trigonal Ag1 Cl6 Cr1 Cs2 in P-3m1, trigonal, uniaxial [11-20] strain of -1% by DFT (PBE) → lattice parameter along the a axis 7.379 Å, c-axis length 6.645 Å, density 3.406 g/cc, mean NN distance 2.676 Å, d_min(Cl–first shell) 2.383 Å, distance from Cl to its farthest first-shell neighbor 2.385 Å
CsLiMnO3 in Cmcm by PBE+U → lattice parameter along the a axis 5.505 Å, b-axis length 13.41 Å, c-axis length 5.446 Å
rhombohedral C2 Hf1 N3 Ta4 in R3m, rhombohedral, at 8 GPa by DFT (PBEsol) → lattice parameter along the a axis 3.106 Å, c-axis length 38.23 Å, density 15.10 g/cc, mean NN distance 2.180 Å, average distance from the Ta site to its 6 nearest neighbors 2.192 Å
monoclinic S1 Se1 Sn1 in C2/m, monoclinic, uniaxial [010] strain of -1% by PBE+D3(BJ) → lattice parameter along the a axis 13.52 Å, b-axis length 3.720 Å, c-axis length 6.504 Å, density 5.273 g/cc, mean NN distance 2.634 Å, d_min(S–first shell) 2.601 Å